Computed values

Ca2SiO4 in P21/m; HSE06; computed electronic band gap: 6.4 eV
rhombohedral Lu4Si3GeO14 in R-3m; HSE06 (remark: doubtful: two programs disagree under PBEsol); median of the optical transition energies: 13.18 eV